Q: What does HSE06 give for an As-vacancy defect near the Al$_{2}$O$_{3}$–In$_{0.5}$Ga$_{0.5}$As(001) (cation-terminated) interface (2.0 Å into the In$_{0.5}$Ga$_{0.5}$As from interface 1, the upper cation-terminated (001) face of In$_{0.5}$Ga$_{0.5}$As against Al$_{2}$O$_{3}$, site bonded to 2 Ga + 2 In) (remark: one site in one model; includes a wider rearrangement of the stack; this method missed its lab check)?
A: The effective Hubbard correlation energy U of the defect at charge +2 is -1.30 eV, the effective Hubbard correlation energy U of the defect at charge +1 is 1.80 eV, the effective Hubbard correlation energy U of the defect at charge 0 is -0.16 eV and the effective Hubbard correlation energy U of the defect at charge -1 is 1.38 eV.

Task: estimate the PBEsol result for a 3-atom Ti cluster on bare cubic TaN(100), distorted (lowest form found, unreacted with the surface) (remark: the same calculation in r2SCAN+rVV10 missed its lab check; the intact adatom is only metastable; rests on an intact structure that is metastable against reacting with the surface; a soft, vacancy-free slab, unlike the real crystal).
Answer: energy gain per atom on clustering of isolated adatoms (positive if clustering is favorable) 0.79 eV and E_(N−1) + E$_{1}$ − E$_{N}$ (adsorbed clusters and isolated adatom) 1.11 eV

Q: What does LAK on r²SCAN geometries give for an O atom (bonded to 1 Ga and 2 Zn; 3.11 Å from the defect) at an O vacancy holding two H (charge +2; as one H on metal and a hydroxyl; the missing O was bonded to 1 Ga and 3 Zn; nearest metals Ga at 1.6 Å, Zn at 2.1 Å, Zn at 2.1 Å, Zn at 2.6 Å and In at 3.4 Å) in amorphous oxide with a metal composition of In:Ga:Zn = 1:3:6 (remark: such values missed their lab check; a learned potential made the glass; the sign means little, as η is near 1)?
A: The ¹⁷O QCC (C_Q) is 5.06 MHz.

Task: estimate the r²SCAN-D4//ωB97X-D3(BJ) result for the gas-phase abstraction Ti(N(CH3)2)3Cp + OH → Ti(CH3NCH2)(N(CH3)2)2Cp + H2O (remark: the same calculation in ωB97M-V missed its lab check on transition metals' reaction enthalpies).
Answer: H(products) − H(reactants) at 298 K -124.8 kJ/mol